According to r2SCAN, K2Zn(NH2)4 (P-1) has an effective electron mass along a direction 17° from [010] of 0.43 m₀, a conduction-band effective mass at 16° from [1$\bar{1}$1] of 0.44 m₀ and a conduction-band effective mass at 19° from [10$\bar{1}$] of 0.50 m₀.

According to r2SCAN+U, orthorhombic CsBa$_{2}$UO$_{5}$ (#71) has an electron mass parallel to the c-axis of 1.1 m₀, an effective mass of electrons along the crystallographic b axis of 1.4 m₀ and an effective mass of electrons along the crystallographic a axis of 2.2 m₀.

At the r2SCAN level, rhombohedral Sr$_{7}$Y$_{6}$SF$_{30}$ (#148) shows an effective mass of electrons in the (001) plane of 19 m₀.

At the r2SCAN+rVV10 level, thallium indium uranium chloride (TlIn2UCl8) (P2/m, monoclinic) shows a conduction-band effective mass at 9° from [101] of 3.3 m₀, a conduction-band effective mass at 5° from [10$\bar{1}$] of 6.0 m₀ and an effective mass of electrons along the crystallographic b axis of 35 m₀.

At the r2SCAN level, orthorhombic K$_{3}$Ga$_{2}$(PO$_{4}$)$_{3}$ (#33) shows an electron mass parallel to the c-axis of 0.57 m₀, an effective mass of electrons along the crystallographic b axis of 0.57 m₀ and an effective mass of electrons along the crystallographic a axis of 0.58 m₀.

According to r2SCAN, Rb3GaF6 (P21/c) has a conduction-band effective mass at 6° from the c axis of 0.51 m₀ and an electron effective mass perpendicular to that direction of 0.50 m₀.

At the r2SCAN+rVV10 level, C7H13ClOPdS (P-1) shows a conduction-band effective mass at 8° from [1$\bar{1}$1] of 3.4 m₀, an electron effective mass in a direction tilted 19 degrees from the a axis of 8.4 m₀ and a conduction-band effective mass at 10° from [1$\bar{1}$$\bar{1}$] of 14 m₀.

According to r2SCAN, monoclinic Am$_{5}$As$_{2}$O$_{10}$Cl (#12) has an effective mass of electrons along the crystallographic b axis of 10 m₀ and an effective mass of electrons along the crystallographic a axis of 33 m₀.

At the r2SCAN level, tetragonal EuCu$_{2}$SiS$_{4}$ (#121) shows an effective mass of electrons in the (001) plane of 0.55 m₀ and an electron mass parallel to the c-axis of 0.46 m₀.

At the r2SCAN level, tetragonal K$_{2}$In$_{3}$ (#139) shows an effective mass of electrons in the (001) plane of 0.18 m₀ and an electron mass parallel to the c-axis of 0.26 m₀.

At the r2SCAN+rVV10 level, monoclinic Ba$_{2}$GeTe$_{2}$S$_{2}$ (#11) shows a conduction-band effective mass at 2° from the c axis of 0.23 m₀, an effective mass of electrons along the crystallographic b axis of 1.2 m₀ and a m$_{n}$* at 2° to the bc-plane normal of 1.6 m₀.

At the r2SCAN level, monoclinic Y$_{2}$CuPdO$_{6}$ (#14) shows an effective mass of electrons along the crystallographic b axis of 2.2 m₀, a conduction-band effective mass at 9° from [10$\bar{1}$] of 2.7 m₀ and a conduction-band effective mass at 26° from [101] of 2.9 m₀.